Computed values

Task: estimate the DFT-PBEsol result for Rb4Pd2AsP3 (No. 6).
Answer: transverse speed of sound in a polycrystal 1.686 km/s and elastic Debye temperature 183.1 K

Task: estimate the TM result for ZnYPd2 (No. 123).
Answer: density of states within about 0.2 eV of the Fermi level 0.416 states/eV per atom and mean Fermi velocity 6.021 10⁵ m/s

Task: estimate the DSH result for AgAlSiO4 (No. 82).
Answer: calculated band gap 6.1 eV

Task: estimate the DFT-r2SCAN result for HfSn2GeO8 (No. 47).
Answer: formation energy -2.3 eV/atom

Task: estimate the HISS result for CuGa2AsS2 (I-4m2) (+2% uniaxial strain along [100]).
Answer: calculated band gap 1.6 eV

Task: estimate the DFT-r2SCAN result for Sr2PdCuN (No. 123).
Answer: volume 21 Å³/atom

Q: What does DFT-PBEsol give for InGa3P2Sb2 (P-4m2)?
A: The volume is 25 Å³/atom.

Task: estimate the DFT-r2SCAN result for ZrGeO4 (No. 88) (-0.8% biaxial strain in the (100) plane).
Answer: calculated band gap 4.6 eV